[r2SCAN+rVV10] MgSb2F12 (P-1), at 300 K: lattice thermal conductivity κL = 1.6 W m⁻¹ K⁻¹, monoisotopic lattice thermal conductivity = 1.6 W m⁻¹ K⁻¹, lattice contribution to the thermal conductivity with 100 nm grains = 1.4 W m⁻¹ K⁻¹, thermal diffusivity α (lattice only) = 0.62 mm²/s, isochoric heat capacity per unit volume = 2.60 MJ/(m³ K), anharmonic phonon linewidth as a percentage of phonon frequency (weighted by heat capacity) = 3.1
[r2SCAN meta-GGA] Ba2Mg(BO3)2 (R-3m, #166), at a temperature of 300 K: κ_lat (a axis) = 3.7 W m⁻¹ K⁻¹, lattice contribution to the b-axis thermal conductivity = 3.7 W m⁻¹ K⁻¹, lattice thermal conductivity along the c axis = 2.2 W m⁻¹ K⁻¹
[r2SCAN+U+rVV10] BiI3-type FeCl3, at a temperature of 300 K: κ_lat (a axis) = 4.6 W m⁻¹ K⁻¹, lattice contribution to the b-axis thermal conductivity = 4.6 W m⁻¹ K⁻¹, lattice thermal conductivity along the c axis = 0.83 W m⁻¹ K⁻¹
[r2SCAN meta-GGA] SrCaCuO3 (C2/m, #12), at a temperature of 300 K: κ_lat (a axis) = 6.6 W m⁻¹ K⁻¹, lattice contribution to the b-axis thermal conductivity = 7.9 W m⁻¹ K⁻¹, lattice thermal conductivity along the c axis = 5.0 W m⁻¹ K⁻¹
[r2SCAN+U] CaFeO2 (P-421m), at 600 K: lattice thermal conductivity κL = 4.3 W m⁻¹ K⁻¹, monoisotopic lattice thermal conductivity = 4.3 W m⁻¹ K⁻¹, lattice contribution to the thermal conductivity with 100 nm grains = 3.6 W m⁻¹ K⁻¹, thermal diffusivity α (lattice only) = 1.4 mm²/s, isochoric heat capacity per unit volume = 3.08 MJ/(m³ K), anharmonic phonon linewidth as a percentage of phonon frequency (weighted by heat capacity) = 5.9
[r2SCAN+rVV10] CsEuSiS4 (P2_12_12_1, #19), at a temperature of 300 K: lattice thermal conductivity κL = 0.91 W m⁻¹ K⁻¹, monoisotopic lattice thermal conductivity = 0.92 W m⁻¹ K⁻¹, lattice contribution to the thermal conductivity with 100 nm grains = 0.72 W m⁻¹ K⁻¹, thermal diffusivity α (lattice only) = 0.68 mm²/s, isochoric heat capacity per unit volume = 1.35 MJ/(m³ K), anharmonic phonon linewidth as a percentage of phonon frequency (weighted by heat capacity) = 2.3
[r2SCAN meta-GGA] alpha-Li2MnSnS4, at a temperature of 300 K: lattice thermal conductivity κL = 5.8 W m⁻¹ K⁻¹, monoisotopic lattice thermal conductivity = 6.0 W m⁻¹ K⁻¹, lattice contribution to the thermal conductivity with 100 nm grains = 3.0 W m⁻¹ K⁻¹, thermal diffusivity α (lattice only) = 3.5 mm²/s, isochoric heat capacity per unit volume = 1.66 MJ/(m³ K), anharmonic phonon linewidth as a percentage of phonon frequency (weighted by heat capacity) = 1.2
[r2SCAN+rVV10] MgAl2Te2Se2 (P1, #1), at a temperature of 600 K: κ_lat (a axis) = 2.5 W m⁻¹ K⁻¹, lattice contribution to the b-axis thermal conductivity = 2.7 W m⁻¹ K⁻¹, lattice thermal conductivity along the c axis = 3.5 W m⁻¹ K⁻¹
[r2SCAN meta-GGA] NiCr2Se4 (C2/m, #12), at a temperature of 300 K: κ_lat (a axis) = 3.2 W m⁻¹ K⁻¹, lattice contribution to the b-axis thermal conductivity = 5.6 W m⁻¹ K⁻¹, lattice thermal conductivity along the c axis = 4.5 W m⁻¹ K⁻¹
[r2SCAN+U] Mg2FeF6 (P4_2/mnm, #136), at a temperature of 300 K: lattice thermal conductivity κL = 10 W m⁻¹ K⁻¹, monoisotopic lattice thermal conductivity = 10 W m⁻¹ K⁻¹, lattice contribution to the thermal conductivity with 100 nm grains = 7.9 W m⁻¹ K⁻¹, thermal diffusivity α (lattice only) = 3.4 mm²/s, isochoric heat capacity per unit volume = 3.03 MJ/(m³ K), anharmonic phonon linewidth as a percentage of phonon frequency (weighted by heat capacity) = 1.6
[r2SCAN meta-GGA] Ba3Y2Cu2PtO10 (C2/m, #12), at a temperature of 300 K: lattice thermal conductivity κL = 3.7 W m⁻¹ K⁻¹, monoisotopic lattice thermal conductivity = 3.7 W m⁻¹ K⁻¹, lattice contribution to the thermal conductivity with 100 nm grains = 2.7 W m⁻¹ K⁻¹, thermal diffusivity α (lattice only) = 1.5 mm²/s, isochoric heat capacity per unit volume = 2.39 MJ/(m³ K), anharmonic phonon linewidth as a percentage of phonon frequency (weighted by heat capacity) = 2.1
[r2SCAN+U] FeSO4 (Pnma, #62), at a temperature of 600 K: κ_lat (a axis) = 1.7 W m⁻¹ K⁻¹, lattice contribution to the b-axis thermal conductivity = 1.4 W m⁻¹ K⁻¹, lattice thermal conductivity along the c axis = 1.4 W m⁻¹ K⁻¹
[r2SCAN meta-GGA] HoBi2O4I (P4/mmm, #123), at a temperature of 300 K: lattice thermal conductivity κL = 5.6 W m⁻¹ K⁻¹, monoisotopic lattice thermal conductivity = 5.6 W m⁻¹ K⁻¹, lattice contribution to the thermal conductivity with 100 nm grains = 4.2 W m⁻¹ K⁻¹, thermal diffusivity α (lattice only) = 2.9 mm²/s, isochoric heat capacity per unit volume = 1.95 MJ/(m³ K), anharmonic phonon linewidth as a percentage of phonon frequency (weighted by heat capacity) = 3.1
[r2SCAN+rVV10] Ge2SiAs3 (C2/m), at 600 K: lattice thermal conductivity κL = 7.8 W m⁻¹ K⁻¹, monoisotopic lattice thermal conductivity = 8.0 W m⁻¹ K⁻¹, lattice contribution to the thermal conductivity with 100 nm grains = 4.6 W m⁻¹ K⁻¹, thermal diffusivity α (lattice only) = 4.5 mm²/s, isochoric heat capacity per unit volume = 1.73 MJ/(m³ K), anharmonic phonon linewidth as a percentage of phonon frequency (weighted by heat capacity) = 1.0
[r2SCAN+rVV10] LaInS3 (P21/m), at 300 K: lattice thermal conductivity κL = 2.7 W m⁻¹ K⁻¹, monoisotopic lattice thermal conductivity = 2.7 W m⁻¹ K⁻¹, lattice contribution to the thermal conductivity with 100 nm grains = 1.9 W m⁻¹ K⁻¹, thermal diffusivity α (lattice only) = 1.8 mm²/s, isochoric heat capacity per unit volume = 1.47 MJ/(m³ K), anharmonic phonon linewidth as a percentage of phonon frequency (weighted by heat capacity) = 2.9
[r2SCAN+rVV10] Ca2In2S5 (P-3m1, #164), at a temperature of 300 K: lattice thermal conductivity κL = 7.7 W m⁻¹ K⁻¹, monoisotopic lattice thermal conductivity = 7.8 W m⁻¹ K⁻¹, lattice contribution to the thermal conductivity with 100 nm grains = 5.1 W m⁻¹ K⁻¹, thermal diffusivity α (lattice only) = 5.1 mm²/s, isochoric heat capacity per unit volume = 1.52 MJ/(m³ K), anharmonic phonon linewidth as a percentage of phonon frequency (weighted by heat capacity) = 1.2